Calculated properties

| crystal | space group | system | functional | remark | result |
|---|---|---|---|---|---|
| scheelite-type BaMoO4 | - | O self-interstitial | HSE06 | further charges may be stable | transition level above valence band (+3/+2) 0.70 eV; transition level below conduction band (+3/+2) 4.88 eV; transition level above valence band (+2/0) 0.98 eV; transition level below conduction band (+2/0) 4.60 eV; transition level above valence band (0/-2) 3.49 eV; transition level below conduction band (0/-2) 2.09 eV |
| Sc6FeGa2 | P-62m | (10-10) slab, Sc-terminated, with Ga beneath | r2SCAN | - | tensile surface stress averaged over directions 0.7 N/m |